DFT results

Calculations on an O vacancy (charge +1; the missing O was bonded to 3 In; nearest metals In at 2.1 Å, In at 2.3 Å, In at 2.5 Å, Ga at 3.2 Å and Zn at 3.6 Å) in a-InGaZnO$_4$ at a low density of 4.75 g/cm³ with LAK on r2SCAN geometries (remark: not checked against measurements; a learned potential made the glass; it may ionize in a larger cell; this form is never the stable one in HSE06) yield an overall ESR hyperfine broadening from In, Ga and H nuclei (standard deviation σ) of 178.5 mT, a standard deviation σ of the entire In, Ga and H hyperfine pattern in ESR after removing the nucleus with the largest contribution of 105.9 mT and a spin participation number divided by the number of atoms in the cell (N ≈ 170) of 0.209.